1. bare RuAl(110), ordered monolayer of the amine C18H39N (R-NH2 → RNH2*, R = octadecyl), 3.99 molecules per nm², 1 per cell: optB88-vdW on rev-vdW-DF2 geometries (remark: this kind of calculation missed its lab check; r2SCAN+rVV10's magnetism here may be an artefact; such changes were mostly too negative; noisy by about 0.05 eV) work function shift ΔΦ on coating -2.59 eV
2. GaN (gallium mononitride), complex of an interstitial fluorine atom and a lithium-on-gallium substitution (F_i–Li_Ga), net magnetization 1 μB (q = 0), 0 μB (q = -1): DD-r2SCAN (remark: the same atoms are lower as another defect; such values missed their lab check) ΔE_rel at q = 0, initial geometry q = -1 0.72 eV, Huang–Rhys factor S for relaxation in charge state 0 from the geometry of charge state -1 18, accepting-mode phonon energy ħΩ for charge state 0, along the 0/-1 configuration coordinate 34 meV, ΔE_rel at q = -1, initial geometry q = 0 0.81 eV, Huang–Rhys factor S for relaxation in charge state -1 from the geometry of charge state 0 19, accepting-mode phonon energy ħΩ for charge state -1, along the 0/-1 configuration coordinate 39 meV